First-principles data

When a freestanding sheet of Hf2 Se6 Sn1 [P-31m, No. 162] (3 monolayers) is calculated with HSE06+D3, the valence band maximum below the vacuum level is 6.36 eV.